{"compound": "intermetallic ZrPdAuPb", "space_group": "No. 216", "method": "optB88-vdW", "lowest optical phonon at the zone centre (negative if imaginary) [cm⁻¹]": 88.51}
{"compound": "Zn2Mg2PbSeTe4", "space_group": "No. 8", "method": "PBE0-1/3", "calculated band gap [eV]": 2.95}
{"compound": "NbHfSrNaO6", "space_group": "No. 216", "system": "biaxially strained by +1% in the (001) plane", "method": "DFT (r2SCAN)", "density [g/cm³]": 5.963, "mean distance to the nearest neighbour [Å]": 2.166, "shortest distance from Sr to its first shell of neighbours [Å]": 2.859, "longest distance from Sr to its first shell of neighbours [Å]": 2.879, "strain normal to the (001) plane [%]": -0.411}
{"compound": "intermetallic CuBi", "space_group": "No. 51", "method": "r2SCAN+D3(BJ)", "volume [Å³/atom]": 21.4}
{"compound": "GdTiO3", "space_group": "P63/mmc", "method": "DFT-LDA", "net magnetic moment [μB/atom]": 1.36, "experimental value": "GdTiO3 (phase not stated): saturation moment per atom = 1.2 μB (4.2 K, saturation at 6.0 T, magnetization)"}
{"compound": "sodium cobalt sulfide (Na2CoS2)", "space_group": "No. 72", "method": "DFT-LDA", "net magnetic moment [μB/atom]": 0.60}
{"compound": "intermetallic Co2Ni2Cu3", "space_group": "No. 44", "system": "-0.5% [001] uniaxial strain", "method": "DFT (r2SCAN)", "density of states within about 0.2 eV of the Fermi level [states/eV per atom]": 0.735, "spin polarisation near the Fermi level [%]": -59.92, "largest spin moment on one atom [μB]": 2.002, "energy relative to the unstrained cell [meV/atom]": 0.191, "uniaxial stress, positive in tension [GPa]": -1.281}
{"compound": "Ti2ReSSe5", "space_group": "Cm", "method": "r2SCAN+D3(BJ)", "mean distance from the Ti site to its 6 nearest neighbours [Å]": 2.533}
{"compound": "intermetallic Mo4Ag", "space_group": "No. 87", "method": "BEEF-vdW", "density of states within about 0.2 eV of the Fermi level [states/eV per atom]": 1.015}
{"compound": "Al7PSb6", "space_group": "No. 119", "system": "+0.5% [100] uniaxial strain", "method": "r2SCANh", "calculated smallest direct gap [eV]": 1.596}
{"compound": "intermetallic NbCoNiAl", "space_group": "No. 216", "system": "biaxially strained by -1% in the (001) plane", "method": "revTPSS", "density of states within about 0.2 eV of the Fermi level [states/eV per atom]": 0.797, "mean Fermi velocity [10⁵ m/s]": 2.487, "spin polarisation near the Fermi level [%]": -48.09, "largest spin moment on one atom [μB]": 0.868, "energy relative to the unstrained cell [meV/atom]": 0.519, "mean in-plane stress, positive in tension [GPa]": -0.573}
{"compound": "Ti3GeO", "space_group": "No. 221", "system": "constrained to the Ti3PbO lattice", "method": "hybrid DFT (HSE06)", "calculated band gap [eV]": 0.00}
{"compound": "intermetallic Zr2CrAg", "space_group": "No. 123", "method": "DFT (PBEsol)", "formation energy [eV/atom]": 0.01}
{"compound": "intermetallic RhNi4", "space_group": "No. 139", "system": "biaxially strained by +1% in the (001) plane", "method": "DFT (PBEsol)", "volume [Å³/atom]": 11.2}
{"compound": "intermetallic Nb6W", "space_group": "No. 148", "method": "DFT-LDA", "calculated band gap [eV]": 0.00}
{"compound": "C10H6P4O4", "space_group": "No. 69", "method": "optB88-vdW", "calculated smallest direct gap [eV]": 0.314}
{"compound": "hafnium thallium carbide (Hf2TlC)", "space_group": "No. 194", "system": "-3% [0001] uniaxial strain", "method": "DFT (PBEsol)", "density of states within about 0.2 eV of the Fermi level [states/eV per atom]": 0.258, "energy relative to the unstrained cell [meV/atom]": 12.96, "uniaxial stress, positive in tension [GPa]": -7.535}
{"compound": "K2TeF2Cl4", "space_group": "No. 139", "method": "HSE06+BSE", "binding energy of the lowest direct exciton [eV]": 1.185, "energy of the lowest bright exciton [eV]": 2.633, "refractive index at 589 nm with excitons": 2.041}
{"compound": "intermetallic Ir2CoAl4", "space_group": "No. 123", "method": "DFT (PBEsol)", "density of states within about 0.2 eV of the Fermi level [states/eV per atom]": 0.423, "spin polarisation near the Fermi level [%]": 26.01, "shear modulus (Hill average) [GPa]": 66.42, "Young's modulus (Hill average) [GPa]": 177.4, "elastic constant C11 [GPa]": 293.3, "elastic constant C12 [GPa]": 86.11}
{"compound": "intermetallic TiTa4Mn5", "space_group": "No. 123", "method": "DFT (r2SCAN)", "calculated band gap [eV]": 0.00}
{"compound": "inverse Heusler CoFe2Ge", "system": "biaxially strained by +2% in the (110) plane", "method": "DFT (r2SCAN)", "density of states within about 0.2 eV of the Fermi level [states/eV per atom]": 0.730, "mean Fermi velocity [10⁵ m/s]": 3.497, "spin polarisation near the Fermi level [%]": -45.50, "largest spin moment on one atom [μB]": 2.841, "energy relative to the unstrained cell [meV/atom]": 10.32, "mean in-plane stress, positive in tension [GPa]": 6.503}
{"compound": "intermetallic Sc2RuPt", "space_group": "No. 225", "method": "DFT-LDA", "remark": "doubtful: it includes the strain energy of another functional's geometry", "formation energy [eV/atom]": -0.95}
{"compound": "Cu4ZnPb", "space_group": "P-1", "method": "PET-OMat-S (machine-learned potential)", "volume [Å³/atom]": 15.2}
{"compound": "Hf3V2C2N3", "space_group": "R3m", "method": "MACE-MPA-0 (machine-learned potential)", "volume [Å³/atom]": 10.8}
{"compound": "Sc6TeO12", "space_group": "No. 148", "system": "at 4 GPa", "method": "TM", "onset of strong absorption (10 per μm) [eV]": 4.907, "reflectance at 589 nm [%]": 14.29, "refractive index at 589 nm": 2.215, "extinction coefficient at 589 nm": 0.000, "refractive index at 193 nm": 2.748, "extinction coefficient at 193 nm": 1.244}
{"compound": "triclinic CuWO4", "space_group": "P-1", "method": "MS-PBEl", "calculated band gap [eV]": 0.00, "experimental value": "band gap = 2.25 eV"}
{"compound": "HfAg", "space_group": "P4/nmm", "system": "+2.25% shear strain between [100] and [001]", "method": "DFT (r2SCAN)", "reflectance at 589 nm [%]": 55.20, "refractive index at 589 nm": 3.825, "extinction coefficient at 589 nm": 3.297, "refractive index at 193 nm": 1.773, "extinction coefficient at 193 nm": 1.783}
{"compound": "In2B2PAs3", "space_group": "Cm", "method": "DFT (r2SCAN)", "shortest distance from In to its first shell of neighbours [Å]": 2.507, "longest distance from In to its first shell of neighbours [Å]": 2.627}
{"compound": "Tl3AsTe3", "space_group": "R3m", "method": "MN15-L", "calculated band gap [eV]": 0.00}
{"compound": "intermetallic NbMnIrAl", "space_group": "No. 216", "method": "hybrid DFT (HSE06)", "remark": "doubtful", "calculated smallest direct gap [eV]": 1.152}
{"compound": "Ni6AgCu", "space_group": "C2/m", "method": "DFT (PBEsol)", "remark": "without LO-TO splitting", "highest zone-center phonon frequency [cm-1]": 286}
{"compound": "intermetallic MgGdPd4In2", "space_group": "No. 166", "method": "MACE-MPA-0 (machine-learned potential)", "remark": "without LO-TO splitting", "highest zone-center phonon frequency [cm-1]": 236}